Calculated properties

compound	symmetry	system	method	remark	result
LuNi<sub>2</sub>Si<sub>2</sub>	I4/mmm	after r2SCAN structural relaxation	LAK + Boltzmann transport with a constant mean free path	the same calculation in r2SCAN missed its lab check	initial slope dρ_H/dB of the ordinary Hall resistivity for B ∥ a at 295 K (negative if electron-like) 0.370 ×10⁻¹⁰ m³/C; ordinary weak-field Hall coefficient at 295 K with the field along the c axis (negative for electron-like carriers) -0.810 ×10⁻¹⁰ m³/C; ordinary R<sub>H</sub> at 295 K (low-field limit, directional average, negative if electron-like) -0.023 ×10⁻¹⁰ m³/C
η-Ni<sub>3</sub>Ti	-	after r2SCAN structural relaxation	PBEsol + Boltzmann transport with a constant relaxation time	the same calculation in r2SCAN missed its lab check on Hall coefficients for a constant mean free path; a component's sign depends on the scattering that is assumed	initial slope dρ_H/dB of the ordinary Hall resistivity for B ∥ a at 295 K (negative if electron-like) 21.4 ×10⁻¹⁰ m³/C; ordinary weak-field Hall coefficient at 295 K with the field along the c axis (negative for electron-like carriers) 54.9 ×10⁻¹⁰ m³/C; ordinary R<sub>H</sub> at 295 K (low-field limit, directional average, negative if electron-like) 32.6 ×10⁻¹⁰ m³/C
A15 BiNb<sub>3</sub>	-	after r2SCAN structural relaxation	PBEsol + Boltzmann transport with a constant relaxation time	the same calculation in r2SCAN missed its lab check on Hall coefficients for a constant mean free path; the mean Hall coefficient's sign depends on the scattering that is assumed	ordinary Hall effect (OHE) coefficient at 295 K (weak field, negative for electrons) -2.46 ×10⁻¹⁰ m³/C
Au<sub>2</sub>Sr<sub>3</sub>	R-3	after r2SCAN structural relaxation	r2SCAN with spin–orbit coupling + Boltzmann transport with a constant relaxation time	the same calculation in r2SCAN missed its lab check on Hall coefficients for a constant mean free path; the mean Hall coefficient's sign depends on the scattering that is assumed	initial slope dρ_H/dB of the ordinary Hall resistivity for B ∥ a at 295 K (negative if electron-like) -8.80 ×10⁻¹⁰ m³/C; ordinary weak-field Hall coefficient at 295 K with the field along the c axis (negative for electron-like carriers) -11.1 ×10⁻¹⁰ m³/C; ordinary R<sub>H</sub> at 295 K (low-field limit, directional average, negative if electron-like) -9.56 ×10⁻¹⁰ m³/C
BaPt	P6<sub>3</sub>/mmc	after r2SCAN structural relaxation	r2SCAN + Boltzmann transport with a constant relaxation time	this method missed its lab check on Hall coefficients for a constant mean free path; a component's sign depends on the scattering that is assumed	initial slope dρ_H/dB of the ordinary Hall resistivity for B ∥ a at 295 K (negative if electron-like) 24.4 ×10⁻¹⁰ m³/C; ordinary weak-field Hall coefficient at 295 K with the field along the c axis (negative for electron-like carriers) 5.96 ×10⁻¹⁰ m³/C; ordinary R<sub>H</sub> at 295 K (low-field limit, directional average, negative if electron-like) 18.2 ×10⁻¹⁰ m³/C
IrSiTi	Pnma	structure optimized with r2SCAN, axes chosen so that c > a > b	LAK + Boltzmann transport with a constant relaxation time	the same calculation in r2SCAN missed its lab check on Hall coefficients for a constant mean free path; a component's sign depends on the scattering that is assumed	initial slope dρ_H/dB of the ordinary Hall resistivity for B ∥ a at 295 K (negative if electron-like) -1.50 ×10⁻¹⁰ m³/C; low-field ordinary Hall constant at 295 K for a field applied along the b direction (positive if hole-like) -1.67 ×10⁻¹⁰ m³/C; ordinary weak-field Hall coefficient at 295 K with the field along the c axis (negative for electron-like carriers) -1.15 ×10⁻¹⁰ m³/C; ordinary R<sub>H</sub> at 295 K (low-field limit, directional average, negative if electron-like) -1.44 ×10⁻¹⁰ m³/C
In<sub>11</sub>Sr<sub>3</sub>	Immm	structure optimized with r2SCAN, axes chosen so that c > b > a	PBEsol + Boltzmann transport with a constant relaxation time	the same calculation in r2SCAN missed its lab check on Hall coefficients for a constant mean free path; a component's sign depends on the scattering that is assumed	initial slope dρ_H/dB of the ordinary Hall resistivity for B ∥ a at 295 K (negative if electron-like) 5.68 ×10⁻¹⁰ m³/C; low-field ordinary Hall constant at 295 K for a field applied along the b direction (positive if hole-like) 7.00 ×10⁻¹⁰ m³/C; ordinary weak-field Hall coefficient at 295 K with the field along the c axis (negative for electron-like carriers) 3.89 ×10⁻¹⁰ m³/C; ordinary R<sub>H</sub> at 295 K (low-field limit, directional average, negative if electron-like) 5.52 ×10⁻¹⁰ m³/C
Pt3In7	Im-3m	r2SCAN structure	LAK + Boltzmann transport with a constant mean free path	the same calculation in r2SCAN missed its lab check; the mean Hall coefficient's sign depends on the scattering that is assumed	ordinary Hall effect (OHE) coefficient at 295 K (weak field, negative for electrons) 2.47 ×10⁻¹⁰ m³/C
CaPb	P4/mmm	after r2SCAN structural relaxation	HSE06 + Boltzmann transport with a constant relaxation time	the same calculation in r2SCAN missed its lab check on Hall coefficients for a constant mean free path; the lattice has imaginary phonons at 295 K in one or more functionals; the mean Hall coefficient's sign depends on the scattering that is assumed; so anisotropic that a polycrystal's value can lie far from the mean	initial slope dρ_H/dB of the ordinary Hall resistivity for B ∥ a at 295 K (negative if electron-like) 0.464 ×10⁻¹⁰ m³/C; ordinary weak-field Hall coefficient at 295 K with the field along the c axis (negative for electron-like carriers) -0.407 ×10⁻¹⁰ m³/C; ordinary R<sub>H</sub> at 295 K (low-field limit, directional average, negative if electron-like) 0.174 ×10⁻¹⁰ m³/C
B<sub>4</sub>CoSc	Pbam	after r2SCAN structural relaxation, unit cell with c < a < b	r2SCAN + Boltzmann transport with a constant relaxation time	this method missed its lab check on Hall coefficients for a constant mean free path; the mean Hall coefficient's sign depends on the scattering that is assumed	initial slope dρ_H/dB of the ordinary Hall resistivity for B ∥ a at 295 K (negative if electron-like) 2.42 ×10⁻¹⁰ m³/C; low-field ordinary Hall constant at 295 K for a field applied along the b direction (positive if hole-like) 6.33 ×10⁻¹⁰ m³/C; ordinary weak-field Hall coefficient at 295 K with the field along the c axis (negative for electron-like carriers) -3.48 ×10⁻¹⁰ m³/C; ordinary R<sub>H</sub> at 295 K (low-field limit, directional average, negative if electron-like) 1.76 ×10⁻¹⁰ m³/C
L12 MgAg3	Pm-3m	r2SCAN structure	r2SCAN + Boltzmann transport with a constant relaxation time	this method missed its lab check on Hall coefficients for a constant mean free path	ordinary Hall effect (OHE) coefficient at 295 K (weak field, negative for electrons) -0.478 ×10⁻¹⁰ m³/C
CsCl-type LuPd	-	after r2SCAN structural relaxation	r2SCAN with spin–orbit coupling + Boltzmann transport with a constant relaxation time	the same calculation in r2SCAN missed its lab check on Hall coefficients for a constant mean free path	ordinary Hall effect (OHE) coefficient at 295 K (weak field, negative for electrons) -0.666 ×10⁻¹⁰ m³/C
NbPt3	Pmmn	r2SCAN structure, axes a < c < b	r2SCAN + Boltzmann transport with a constant mean free path	this method missed its lab check; so anisotropic that a polycrystal's value can lie far from the mean	initial slope dρ_H/dB of the ordinary Hall resistivity for B ∥ a at 295 K (negative if electron-like) 2.12 ×10⁻¹⁰ m³/C; low-field ordinary Hall constant at 295 K for a field applied along the b direction (positive if hole-like) 5.15 ×10⁻¹⁰ m³/C; ordinary weak-field Hall coefficient at 295 K with the field along the c axis (negative for electron-like carriers) 1.82 ×10⁻¹⁰ m³/C; ordinary R<sub>H</sub> at 295 K (low-field limit, directional average, negative if electron-like) 3.03 ×10⁻¹⁰ m³/C
Au<sub>2</sub>Nb	P6/mmm	after r2SCAN structural relaxation	r2SCAN with spin–orbit coupling + Boltzmann transport with a constant relaxation time	the same calculation in r2SCAN missed its lab check on Hall coefficients for a constant mean free path; the lattice has imaginary phonons at 295 K in one or more functionals; a component's sign depends on the scattering that is assumed; so anisotropic that a polycrystal's value can lie far from the mean	initial slope dρ_H/dB of the ordinary Hall resistivity for B ∥ a at 295 K (negative if electron-like) 0.230 ×10⁻¹⁰ m³/C; ordinary weak-field Hall coefficient at 295 K with the field along the c axis (negative for electron-like carriers) 14.6 ×10⁻¹⁰ m³/C; ordinary R<sub>H</sub> at 295 K (low-field limit, directional average, negative if electron-like) 5.02 ×10⁻¹⁰ m³/C
La3Pd5Si	Imma	r2SCAN structure, axes a < c < b	LAK + Boltzmann transport with a constant mean free path	the same calculation in r2SCAN missed its lab check	initial slope dρ_H/dB of the ordinary Hall resistivity for B ∥ a at 295 K (negative if electron-like) -8.24 ×10⁻¹⁰ m³/C; low-field ordinary Hall constant at 295 K for a field applied along the b direction (positive if hole-like) -4.55 ×10⁻¹⁰ m³/C; ordinary weak-field Hall coefficient at 295 K with the field along the c axis (negative for electron-like carriers) -3.50 ×10⁻¹⁰ m³/C; ordinary R<sub>H</sub> at 295 K (low-field limit, directional average, negative if electron-like) -5.43 ×10⁻¹⁰ m³/C
AlCu<sub>3</sub>	Pmmn	relaxed using the r2SCAN functional, a the shortest axis and b the longest	LAK + Boltzmann transport with a constant relaxation time	the same calculation in r2SCAN missed its lab check on Hall coefficients for a constant mean free path	initial slope dρ_H/dB of the ordinary Hall resistivity for B ∥ a at 295 K (negative if electron-like) 1.59 ×10⁻¹⁰ m³/C; low-field ordinary Hall constant at 295 K for a field applied along the b direction (positive if hole-like) 0.112 ×10⁻¹⁰ m³/C; ordinary weak-field Hall coefficient at 295 K with the field along the c axis (negative for electron-like carriers) 0.210 ×10⁻¹⁰ m³/C; ordinary R<sub>H</sub> at 295 K (low-field limit, directional average, negative if electron-like) 0.637 ×10⁻¹⁰ m³/C
BaLi<sub>2</sub>Si	Pmmn	relaxed using the r2SCAN functional, a the shortest axis and b the longest	r2SCAN with spin–orbit coupling + Boltzmann transport with a constant mean free path	the same calculation in r2SCAN missed its lab check; its Fermi surface is small, so slight doping could change this greatly; the mean Hall coefficient's sign depends on the scattering that is assumed; so anisotropic that a polycrystal's value can lie far from the mean	initial slope dρ_H/dB of the ordinary Hall resistivity for B ∥ a at 295 K (negative if electron-like) -114 ×10⁻¹⁰ m³/C; low-field ordinary Hall constant at 295 K for a field applied along the b direction (positive if hole-like) -132 ×10⁻¹⁰ m³/C; ordinary weak-field Hall coefficient at 295 K with the field along the c axis (negative for electron-like carriers) 282 ×10⁻¹⁰ m³/C; ordinary R<sub>H</sub> at 295 K (low-field limit, directional average, negative if electron-like) 12.1 ×10⁻¹⁰ m³/C
orthorhombic PW	-	structure optimized with r2SCAN, axes chosen so that c > a > b	HSE06 + Boltzmann transport with a constant relaxation time	the same calculation in r2SCAN missed its lab check on Hall coefficients for a constant mean free path; so anisotropic that a polycrystal's value can lie far from the mean	initial slope dρ_H/dB of the ordinary Hall resistivity for B ∥ a at 295 K (negative if electron-like) -1.14 ×10⁻¹⁰ m³/C; low-field ordinary Hall constant at 295 K for a field applied along the b direction (positive if hole-like) -4.80 ×10⁻¹⁰ m³/C; ordinary weak-field Hall coefficient at 295 K with the field along the c axis (negative for electron-like carriers) 3.10 ×10⁻¹⁰ m³/C; ordinary R<sub>H</sub> at 295 K (low-field limit, directional average, negative if electron-like) -0.947 ×10⁻¹⁰ m³/C
MoP4	C2/c	r2SCAN structure, axes a < c < b	LAK + Boltzmann transport with a constant relaxation time	the same calculation in r2SCAN missed its lab check on Hall coefficients for a constant mean free path; its Fermi surface is small, so slight doping could change this greatly; a component's sign depends on the scattering that is assumed	ordinary R<sub>H</sub> at 295 K (low-field limit, directional average, negative if electron-like) -41.7 ×10⁻¹⁰ m³/C
Bi<sub>4</sub>I	C2/m	r2SCAN-relaxed structure, b < c < a	PBEsol + Boltzmann transport with a constant mean free path	the same calculation in r2SCAN missed its lab check; without dispersion, so weakly bound layers or chains may lie too far apart; the mean Hall coefficient's sign depends on the scattering that is assumed; so anisotropic that a polycrystal's value can lie far from the mean	ordinary R<sub>H</sub> at 295 K (low-field limit, directional average, negative if electron-like) 18.0 ×10⁻¹⁰ m³/C
AsNiSe	P2<sub>1</sub>3	after r2SCAN structural relaxation	r2SCAN + Boltzmann transport with a constant mean free path	this method missed its lab check; the mean Hall coefficient's sign depends on the scattering that is assumed; the bands' parts of the mean Hall coefficient nearly cancel, so unequal scattering could change even its sign	ordinary Hall effect (OHE) coefficient at 295 K (weak field, negative for electrons) 0.964 ×10⁻¹⁰ m³/C
CsCl-type RuZr	-	after r2SCAN structural relaxation	r2SCAN with spin–orbit coupling + Boltzmann transport with a constant mean free path	the same calculation in r2SCAN missed its lab check	ordinary Hall effect (OHE) coefficient at 295 K (weak field, negative for electrons) 2.66 ×10⁻¹⁰ m³/C
TiNiGe	Pnma	r2SCAN structure, axes b < a < c	PBEsol + Boltzmann transport with a constant mean free path	the same calculation in r2SCAN missed its lab check; so anisotropic that a polycrystal's value can lie far from the mean	initial slope dρ_H/dB of the ordinary Hall resistivity for B ∥ a at 295 K (negative if electron-like) -136 ×10⁻¹⁰ m³/C; low-field ordinary Hall constant at 295 K for a field applied along the b direction (positive if hole-like) 46.1 ×10⁻¹⁰ m³/C; ordinary weak-field Hall coefficient at 295 K with the field along the c axis (negative for electron-like carriers) 60.3 ×10⁻¹⁰ m³/C; ordinary R<sub>H</sub> at 295 K (low-field limit, directional average, negative if electron-like) -9.70 ×10⁻¹⁰ m³/C
AuGaHf	P-6m2	after r2SCAN structural relaxation	PBEsol + Boltzmann transport with a constant relaxation time	the same calculation in r2SCAN missed its lab check on Hall coefficients for a constant mean free path; the mean Hall coefficient's sign depends on the scattering that is assumed	initial slope dρ_H/dB of the ordinary Hall resistivity for B ∥ a at 295 K (negative if electron-like) 12.7 ×10⁻¹⁰ m³/C; ordinary weak-field Hall coefficient at 295 K with the field along the c axis (negative for electron-like carriers) 33.9 ×10⁻¹⁰ m³/C; ordinary R<sub>H</sub> at 295 K (low-field limit, directional average, negative if electron-like) 19.7 ×10⁻¹⁰ m³/C